Pt2Ba4Br [R-3m, No. 166] was studied in r2SCAN+rVV10, where its bandwidth of hyperbolic dispersion equals 0.22 eV and its average interband ε₂ between 800 and 2500 nm equals 15. Al8Au4SrSi [P4mm, No. 99] was studied in r²SCAN, where its CIELAB lightness L* equals 65, its CIE 1976 a* coordinate equals 6, its CIELAB b* equals -16 and its chroma C* equals 17. LaInOSe2 [P4/nmm] was studied in r²SCAN, where its electron effective mass equals 1.10 m_e. Ba3Bi2O6 [I4/mmm] was studied in r²SCAN, where its modulus of rigidity (G) equals 32.4 GPa, its Young modulus equals 85.4 GPa, its Poisson's ratio equals 0.32, its ρ_calc equals 7.23 g/cm3, its bulk modulus of elasticity equals 77.5 GPa and its A^U equals 2.4. Within r²SCAN, GaZn7Ca2 [P-4m2, No. 115] is found to have a CIELAB lightness L* of 88, a CIE 1976 a* coordinate of -6, a CIELAB b* of 9 and a chroma C* of 11. Within r²SCAN, NiZr3Si2 [Pnma, No. 62] is found to have an average volume per atom of 17.8 Å^3/atom. Fr2Rb2OAt2 [I4/mmm] was studied in r2SCAN+rVV10, where its minimum francium–oxygen bond distance d_min equals 2.82 angstrom, its minimum rubidium–oxygen bond distance d_min equals 2.86 angstrom and its minimum rubidium–astatine bond distance d_min equals 3.86 angstrom. Within r²SCAN, Zn3RhBa2Ge4 [P-4m2, No. 115] is found to have a bandwidth of hyperbolic dispersion of 0.00 eV and an average interband ε₂ between 800 and 2500 nm of 34.